DFT results

DFT (PBEsol) run on NiW3VSi7 (space group Pmm2, orthorhombic) finished: average DOS within approximately ±0.4 eV of the Fermi level = 0.535 states/eV per atom
rev-vdW-DF2 run on SnWS4 (space group Pmmn, orthorhombic) finished: average DOS within approximately ±0.4 eV of the Fermi level = 0.374 states/eV per atom
hybrid DFT (HSE06) run on Pt2TaSnSe8 (space group P2/m, monoclinic) finished: average DOS within approximately ±0.4 eV of the Fermi level = 0.199 states/eV per atom
DFT-LDA run on ScGeTe4 (space group Cmc21), at 1.5 GPa finished: average DOS within approximately ±0.4 eV of the Fermi level = 0.419 states/eV per atom
DFT (PBEsol) run on PtZrGe (space group Pnma, orthorhombic), +1% equibiaxial strain in (001) finished: average DOS within approximately ±0.4 eV of the Fermi level = 0.300 states/eV per atom, elastic strain energy = 3.110 meV/atom, mean in-plane stress (negative in compression) = 3.078 GPa
r2SCAN-L run on VSe5 (space group Cmcm, orthorhombic), without spin polarization (remark: doubtful) finished: average DOS within approximately ±0.4 eV of the Fermi level = 0.479 states/eV per atom
GFN1-xTB (tight binding) run on Sn2Si5C6Ge (space group R3m, rhombohedral), P = 5 GPa finished: average DOS within approximately ±0.4 eV of the Fermi level = 0.075 states/eV per atom
DFT (PBEsol) run on GeSe2 (space group Pbcn, orthorhombic) finished: average DOS within approximately ±0.4 eV of the Fermi level = 0.173 states/eV per atom
DFT (PBEsol) run on Sn4CoLa (space group Cmcm, orthorhombic), constrained to the LaCoIn4 lattice finished: average DOS within approximately ±0.4 eV of the Fermi level = 0.580 states/eV per atom
DFT (PBEsol) run on Ni2PtPd5Co4 (space group P1, triclinic), 35% unlike-species pairs, P1 ordering finished: average DOS within approximately ±0.4 eV of the Fermi level = 1.181 states/eV per atom, near-EF spin polarization = -63.32 %, largest atomic spin magnetic moment = 1.943 Bohr magnetons, relative energy taking the P1 atomic ordering with 40% unlike-species pairs as zero = -0.191 meV/atom
DFT (r2SCAN) run on In6BP2Sb5 (space group R3m) finished: average DOS within approximately ±0.4 eV of the Fermi level = 0.093 states/eV per atom
optPBE-vdW run on Mo13Cu3 (space group Amm2, orthorhombic), under +2.25% shear between [100] and [001] finished: average DOS within approximately ±0.4 eV of the Fermi level = 0.826 states/eV per atom
hybrid DFT (HSE06) run on W3TaTe8 (space group P-6m2, hexagonal) (remark: doubtful) finished: average DOS within approximately ±0.4 eV of the Fermi level = 0.177 states/eV per atom
DFT (PBEsol) run on AuPt6Cr (space group P4/mmm, tetragonal), without spin polarization finished: average DOS within approximately ±0.4 eV of the Fermi level = 1.232 states/eV per atom, E − E(FM start) = 300.6 meV per Cr atom
SOGGA run on V2W2SSe7 (space group P3m1, trigonal) finished: average DOS within approximately ±0.4 eV of the Fermi level = 0.340 states/eV per atom, near-EF spin polarization = -14.78 %, largest atomic spin magnetic moment = 0.804 Bohr magnetons
DFT (r2SCAN) run on Fe6Cu3PdNi2 (space group P4/mmm) finished: average DOS within approximately ±0.4 eV of the Fermi level = 0.596 states/eV per atom, near-EF spin polarization = -57.33 %, largest atomic spin magnetic moment = 3.091 Bohr magnetons
r2SCAN+rVV10 run on Pt2SnHfS8 (space group P2/m, monoclinic), +2% equibiaxial strain in (001) finished: average DOS within approximately ±0.4 eV of the Fermi level = 0.184 states/eV per atom, elastic strain energy = 9.723 meV/atom, mean in-plane stress (negative in compression) = 3.572 GPa
hybrid DFT (HSE06) run on PtNi7B4 (space group Cmm2) finished: average DOS within approximately ±0.4 eV of the Fermi level = 0.373 states/eV per atom
optB88-vdW run on Pd3Te8 (space group R-3), +2.4% uniaxial strain along [0001] finished: average DOS within approximately ±0.4 eV of the Fermi level = 0.541 states/eV per atom
DFT (r2SCAN) run on HgCuAgGeS4 (space group Ama2, orthorhombic), constrained to the AgCuHgGeSe4 lattice (remark: doubtful: a control may not isolate what it is meant to, or may not be quite as described) finished: average DOS within approximately ±0.4 eV of the Fermi level = 0.395 states/eV per atom
DFT-LDA run on GaCoGe (space group Pnma, orthorhombic), -2.25% (001) biaxial strain, out-of-plane dimension fixed finished: average DOS within approximately ±0.4 eV of the Fermi level = 0.575 states/eV per atom
OFR2 run on Sn2TiWSe8 (space group C2/m, monoclinic) finished: average DOS within approximately ±0.4 eV of the Fermi level = 0.490 states/eV per atom
r2SCAN+SOC run on Nb4Co3Ni3Cu2 (space group Pm), -1.6% biaxial strain in the (001) plane finished: average DOS within approximately ±0.4 eV of the Fermi level = 1.136 states/eV per atom
rev-vdW-DF2 run on Zr4HfSe5Te5 (space group P3m1, trigonal) finished: average DOS within approximately ±0.4 eV of the Fermi level = 0.288 states/eV per atom